Computed values

## GdScGeH in I4/mmm
DFT-r2SCAN results
net magnetic moment μ: 0.00 μB/atom

## FeCo7 in R-3m
DFT-r2SCAN results
net magnetic moment μ: 2.03 μB/atom

## yttrium chromium sulfide (Y2CrS4) in Pca21
DFT-r2SCAN results
net magnetic moment μ: 0.00 μB/atom

## rubidium scandium uranium selenide (Rb2Sc2USe6) in C2/m
r²SCAN+rVV10 results
net magnetic moment μ: 0.00 μB/atom

## Ni-Pt compound NiPt2 in C2/m
DFT-r2SCAN results
net magnetic moment μ: 0.00 μB/atom

## Sc-Fe-Bi compound Sc4FeBi in C2/c
DFT-r2SCAN results
net magnetic moment μ: 0.14 μB/atom

## rubidium silver plutonium chloride (Rb2AgPuCl6) in I4/m
r²SCAN+U results
net magnetic moment μ: 0.50 μB/atom

## V-Mn-Fe compound V3Mn4Fe in P4/mmm
DFT-r2SCAN results
net magnetic moment μ: 0.86 μB/atom

## Ti-Co-Ga compound Ti6Co7Ga16 in I4/mmm
DFT-r2SCAN results
net magnetic moment μ: 0.09 μB/atom

## cerium americium nitride (Ce4AmN5) in I4/mmm
DFT-r2SCAN results
net magnetic moment μ: 0.89 μB/atom

## NiTi3S6 in R-3
DFT-r2SCAN results
net magnetic moment μ: 0.03 μB/atom

## Ta-Co-Ni compound TaCoNi2 in Pmmn
DFT-r2SCAN results
net magnetic moment μ: 0.00 μB/atom

## sodium calcium lanthanum fluoride (Na2CaLaF8) in Pmmm
DFT-r2SCAN results
net magnetic moment μ: 0.08 μB/atom

## Li4Cu3Cr3Te2O16 in P1
r²SCAN+U results
net magnetic moment μ: 0.11 μB/atom

## sodium chromium titanium selenide (Na2CrTiSe4) in P2/m
DFT-r2SCAN results
net magnetic moment μ: 0.50 μB/atom

## MnAs4 in C2/m
DFT-r2SCAN results
net magnetic moment μ: 0.00 μB/atom